Calculations on the reaction CHCHCCHCH* → CHCHC* + C2H2* on Ni-terminated δ-Ni2Si(100) (axes b < a < c) with rev-vdW-DF2 (remark: this method missed its lab check) yield a forward activation barrier from the adsorbed reactant of 1.37 eV.
Calculations on the surface reaction CCN_ads → C2_ads + N_ads on single-crystal Ir(211) with optB88-vdW//rev-vdW-DF2 (remark: the same calculation in rev-vdW-DF2 missed its lab check) yield a forward activation barrier from the adsorbed reactant of 1.58 eV.
Calculations on cyclo[C(CHCH)CH(O)CHCHCHCH]_ads → cyclo[C(CHC)CH(O)CHCHCHCH]_ads + H_ads at the ruthenium (10-15) surface with optB88-vdW//rev-vdW-DF2 (remark: the same calculation in rev-vdW-DF2 missed its lab check) yield a forward activation barrier from the adsorbed reactant of 0.06 eV.
With optB88-vdW//rev-vdW-DF2, we obtain for the reaction SiF2* → SiF* + F* on Mo(110) precovered with 10.7 O per nm² (1.12 nm² cell) (remark: the same calculation in rev-vdW-DF2 missed its lab check on clean surfaces' barriers; the layer rearranges into a higher form than its reference, and a lower one may exist; the layer has a lower arrangement that the search missed) a forward activation barrier from the adsorbed reactant of 0.78 eV.